Calculated properties

compound & symmetry & system & experiment & method & remark & result \\
\hline
Al$_{5}$Cu$_{3}$Ru$_{2}$ & C2/m & - & - & HSE03 & - & atomic volume 14.1 Å³ per atom \\
Hf3VSe6Te2 & Pm & sheet, 2 layers & - & r2SCAN+D3(BJ) & - & largest atomic spin magnetic moment 1.625 μ_B \\
AgCu5 & P4/mmm & neutral Cu-on-Ag antisite, 54-atom cell, Ag-rich & - & N12 & doubtful: it includes the strain energy of another functional's geometry & defect formation energy -0.27 eV \\
Co$_{3}$GeMoSi$_{3}$ & P1 & - & - & PET-OMat-S (machine-learned potential) & - & formation energy -0.33 eV per atom \\
CGe$_{3}$Sn$_{2}$ & P3m1 & boron atom occupying a carbon lattice site, 1 of 4 replaced & - & r2SCAN & - & substitution energy -1.31 eV \\
BH$_{3}$S & Pmc2$_{1}$ & selenium atom occupying a sulfur lattice site, 1 of 12 replaced & - & HSE06+D3 & - & lattice constant a 3.063 Å; lattice constant b 7.650 Å; cell length c 4.780 Å; average distance from the impurity site to its closest neighbour 1.469 Å; relative variation of the volume per atom 1.089 % \\
In$_{4}$Sn$_{5}$ & I4/mmm & lead atom occupying a tin lattice site (next to 8 In and 4 Sn), 1 of 15 replaced & - & vdW-DF-cx & doubtful: it includes the strain energy of another functional's geometry & substitution energy 0.05 eV \\
Al$_{8}$CuPt$_{2}$Rh & P422 & - & - & r2SCAN & - & lattice constant a 5.994 Å; cell length c 5.195 Å \\
Ag3AuAl2 & Amm2 & - & - & WC & doubtful: it includes the strain energy of another functional's geometry & E$_{mix}$ (ref. Au$_{2}$Al and Ag$_{2}$Al, both I4/mmm) -14.69 meV/atom \\
C$_{2}$HfTa & P4/nmm & (110)-oriented surface, film thickness 6.8 Å & - & HSE06 & doubtful: it includes the strain energy of another functional's geometry & surface energy 1.68 J/m^2 \\
As$_{3}$Sb$_{3}$Sc$_{10}$ & P$\bar{6}$2m & phosphorus atom occupying an arsenic lattice site, 1 of 6 replaced & - & PBEsol & - & electronic density of states near the Fermi level (within about 0.4 eV) 0.785 states/eV per atom \\
O$_{6}$Ti$_{2}$V & P4$_{2}$/mnm & neutral hydrogen interstitial, 36-site supercell & - & optB88-vdW+U & - & total spin moment per cell 5 μ_B; largest atomic spin magnetic moment 1.223 μ_B \\
NiAs-type scandium monotelluride & - & - & - & AM05 & - & electronic density of states near the Fermi level (within about 0.4 eV) 0.818 states/eV per atom \\
Hf5Al11 & P4mm & Sn substituting for Al (site 2 of 7), 1 in 22 & - & SevenNet-l3i5 (machine-learned potential) & - & substitution energy 0.63 eV \\
HgMgTlY & F$\bar{4}$3m & (110)-oriented surface, film thickness 15.3 Å & - & LDA & doubtful: it includes the strain energy of another functional's geometry & surface energy 0.88 J/m^2 \\
Ag6InAl & R-3 & (11-20) surface, 3.8 Å film & - & PBEsol & - & electronic density of states near the Fermi level (within about 0.2 eV) 0.409 states/eV per atom \\
YCu3P2 & C2/m & (001) surface, 12.7 Å film & - & PBEsol & - & WF 2.62 eV \\
Co$_{2}$Ni$_{5}$Pt$_{2}$ & C2/m & - & - & WC & - & electronic density of states near the Fermi level (within about 0.2 eV) 1.265 states/eV per atom; degree of spin polarisation around E$_{F}$ -72.63 %; largest atomic spin magnetic moment 1.802 μ_B \\
Bi$_{2}$S$_{2}$Sb$_{2}$Se$_{3}$Te & Cm & - & - & PET-OMat-S+D3(BJ) (machine-learned potential) & - & atomic volume 27.5 Å³ per atom \\
InPt$_{5}$ & - & thin (010)-oriented layer, film thickness ~12 Å & - & HISS & - & calculated E$_{gap}$ 0.00 eV \\
AuZn$_{2}$Zr & Fm$\bar{3}$m & (110)-oriented surface, film thickness 6.7 Å & - & TM & - & WF 4.26 eV \\
CrB & Cmcm & (100) surface, 8.7 Å film & CrB (Cmcm): work function = 3.03 eV (298 K) & LDA & - & WF 4.65 eV \\
Al$_{4}$As$_{4}$GaP & Imm2 & (100)-oriented surface, film thickness 8.0 Å & - & r2SCAN+D4 & - & ionization potential (IP) 5.66 eV \\
AgBiBrCs$_{2}$I$_{5}$ & I4mm & - & - & PBEsol & - & formation energy -1.07 eV per atom \\
AgIn$_{3}$S$_{8}$Sn$_{2}$ & R3m & bromine atom occupying a sulfur lattice site (next to 1 Ag, 2 In and 1 Sn), 1 of 16 replaced & - & HSE06 & doubtful: the average over energy may be far from the value at the Fermi level itself, and can even change the other way & electronic density of states near the Fermi level (within about 0.4 eV) 0.052 states/eV per atom \\
PtAu3 & P-6m2 & (11-20) surface, 5.6 Å film & - & LDA & - & electronic density of states near the Fermi level (within about 0.2 eV) 0.498 states/eV per atom \\
B$_{2}$Ni$_{3}$Pd & Fmm2 & - & - & PBEsol & - & incompressibility 266 GPa \\
AlSc$_{2}$Si$_{2}$ & Immm & neutral vacant silicon site, 40-site supercell & - & v2-sregTM & - & electronic density of states near the Fermi level (within about 0.4 eV) 0.469 states/eV per atom \\
Ge$_{4}$SnSr$_{2}$Zn$_{3}$ & P$\bar{4}$m2 & neutral zinc antisite on the germanium site (site 1 of 3), 30-atom supercell, elemental reference states & - & HSE06 & doubtful: it includes the strain energy of another functional's geometry & defect formation energy 0.35 eV \\
A-site-ordered perovskite CaMn$_{3}$O$_{12}$V$_{4}$ & - & sulfur atom occupying an oxygen lattice site, 1 of 24 replaced & - & r2SCAN & - & substitution energy 4.15 eV \\
Na2TlBiI6 & R3 & neutral Na vacancy (site 1 of 2), 30-atom cell & - & PBEsol & doubtful: the moment doesn't fit the electron count, so bands are partly filled on this k-mesh & total spin moment per cell 0.556 μ_B; largest atomic spin magnetic moment 0.100 μ_B \\
thenardite-type cadmium orthosilicate & - & (001)-oriented surface, film thickness 14.8 Å & - & MS-B86bl & - & ionization potential (IP) 6.56 eV \\